DFT results

Formula, Symmetry, Case, Method, Result
Ga2Te3 (digallium tritelluride), P61, -, HSE06, computed minimum direct band gap 1.43 eV
GeSiB5, Cm, -, r²SCAN, atomic volume 10.8 Å3/atom
TlMg7Zn6Te7Se7, R3, (02-21) surface, r²SCAN, E_surf 0.40 J m⁻²
Cu31GdO48, R3, -, r2SCAN+U, heat of formation -0.57 eV atom⁻¹
AlCu2Sr (0001) surface, R-3m, -, r²SCAN, E_surf 0.87 J m⁻²
ReCu2Cl6, Pnn2, -, r2SCAN+rVV10, mass density 4.51 g/cm^3; decomposition energy (negative if stable) 29 meV atom⁻¹; cohesive energy E_c 3.48 eV atom⁻¹
B2SeS, R3m, "gap: HSE06, wavelength: 589, thickness: 500", "r2SCAN with independent particles and HSE06's gap, at 589 nm", sub-direct-gap refractive index n(589 nm) 2.61; birefringence Δn at 589 nm for a photon energy below the direct gap 0.453
Lu2Sc2C3, I213, -, HSE06, computed minimum direct band gap 1.09 eV; computed band gap with SOC 1.07 eV
Ga2NiW3C (311) surface, Fd-3m, no spin, PBEsol, E_surf 2.55 J m⁻²
Pd2ZrTe4, P3m1, -, vdW-DF-cx, heat of formation -0.52 eV atom⁻¹
Sr5As3O12Cl apatite, -, -, r²SCAN, heat of formation -2.57 eV atom⁻¹
LiGaS2 (lithium gallium sulfide), Pna21, -, r²SCAN, net magnetization 0.00 μ_B/atom
GaSb3O6, P-1, -, r²SCAN, net magnetization 0.00 μ_B/atom
Ag2CaO4, I41/a, -, r²SCAN, decomposition energy per O2 released 0.81 eV per molecule; first-step weight loss due to O2 release 8.3 %
TaWB2, P21/m, -, r²SCAN, mass density 14.91 g/cm^3; decomposition energy (negative if stable) -3 meV atom⁻¹; cohesive energy E_c 7.72 eV atom⁻¹; D(E_F) 0.32 per eV per atom
Ba2Sc2O5, Cmmm, interstitial He, r²SCAN, E_bind (single He interstitial) -0.46 eV; change in cell volume induced by one extra helium atom 2.5 Å^3; change in total magnetization of the cell upon insertion of one He atom 0.00 μB